DFT results

monoclinic hafnium dioxide [P2₁/c], Si_Hf-Sr_Hf complex, charge -1, spin 1/2, about C1 symmetry, nucleus: Sr with 7 O at 2.27 to 2.61 Å, part of the defect, 4.41 Å from the atom with the most spin
functional: PBEsol on HSE06 geometries
remark: this charge is never the stable one
atomic spin population (Voronoi partitioning): 0.006 electrons

β-carborundum, B_C-B_Si complex, 3C polytype, charge +1, spin 1/2, about Cs symmetry, nucleus: C with 4 Si at 1.87 to 1.89 Å, 3.1 Å from the atom with the most spin, mean of 2 alike
functional: r2SCAN on HSE06 geometries
remark: probably depends on the cell's size
atomic spin population (Voronoi partitioning): 0.022 electrons

α-Al2O3 [R-3c], Pd on Al's site, charge 0, spin 1/2, about C1 symmetry, nucleus: Pd with 6 O at 1.98 to 2.14 Å, part of the defect and with the most spin
functional: HSE
atomic spin population (Voronoi partitioning): 0.620 electrons
p-projected spin magnetization within the atom's PAW sphere: -0.004 electrons
d-orbital spin population in the atom's PAW sphere: 0.625 electrons

zinc-blende gallium(III) phosphide, Mg_Ga-Hᵢ complex, charge -1, spin 1/2, about Cs symmetry, nucleus: Ga with 4 P at 2.37 to 2.49 Å, with the most spin
functional: DD-PBE0 on HSE06 geometries
remark: this charge is never the stable one
atomic spin population (Voronoi partitioning): 0.205 electrons

ordered Hf₀.₅Zr₀.₅O₂ [Pc], Cr_Hf, polar orthorhombic phase, Hf and Zr in alternate (001) planes, charge +1, spin 1/2, about C1 symmetry, nucleus: Zr with 7 O at 2.03 to 2.30 Å, 3.33 Å from the atom with the most spin
functional: HSE
remark: may be spin-contaminated
atomic spin population (Voronoi partitioning): 0.004 electrons
site-projected net spin of s character (PAW sphere): 0.002 electrons
p-projected spin magnetization within the atom's PAW sphere: 0.001 electrons
d-orbital spin population in the atom's PAW sphere: 0.003 electrons

m-zirconium oxide, Se_O, charge +3, spin 1/2, on the O site with 3 Zr at a mean 2.09 Å, about C1 symmetry, nucleus: Zr with 7 O at 2.03 to 2.30 Å and 1 Se at 3.54 Å, 3.54 Å from the atom with the most spin
functional: DD-PBE0 on HSE06 geometries
remark: this charge is never the stable one
atomic spin population (Voronoi partitioning): 0.004 electrons

hafnium orthosilicate [I4₁/amd], Ni_Hf, charge -2, spin 1, about C2v symmetry, nucleus: Si with 4 O at 1.61 to 1.64 Å, 3.71 Å from the atom with the most spin, mean of 2 alike
functional: PBEsol on HSE06 geometries
atomic spin population (Voronoi partitioning): 0.002 electrons

wurtzite aluminium nitride [P6₃mc], S_N-Zr_Al complex, charge 0, spin 1, about C3v symmetry, nucleus: Al with 4 N at 1.83 to 1.91 Å, 3.2 Å from the atom with the most spin, mean of 6 alike
functional: DD-PBE0 on HSE06 geometries
atomic spin population (Voronoi partitioning): 0.023 electrons

diamond cubic Si [Fd-3m], Sn on Si's site next to interstitial Co, charge +1, spin 1, about C2v symmetry, nucleus: Si with 4 Si at 2.35 to 2.36 Å, 4.48 Å from the atom with the most spin, mean of 2 alike
functional: HSE
atomic spin population (Voronoi partitioning): 0.005 electrons
site-projected net spin of s character (PAW sphere): 0.001 electrons
p-projected spin magnetization within the atom's PAW sphere: 0.002 electrons

zinc-blende indium(III) phosphide [F-43m], Se_P-V_In complex, charge -1, spin 1/2, about Cs symmetry, nucleus: In with 4 P at 2.53 to 2.60 Å, 6.39 Å from the atom with the most spin, mean of 2 alike
functional: DD-PBE0 on HSE06 geometries
atomic spin population (Voronoi partitioning): 0.007 electrons

A-lanthanum(III) oxide, Ni_La, charge -2, spin 1/2, about C1 symmetry, nucleus: La with 7 O at 2.37 to 2.75 Å, 4.63 Å from the atom with the most spin
functional: HSE
atomic spin population (Voronoi partitioning): 0.003 electrons
p-projected spin magnetization within the atom's PAW sphere: 0.001 electrons
d-orbital spin population in the atom's PAW sphere: 0.001 electrons
f-electron spin density integrated over the atomic PAW sphere: 0.001 electrons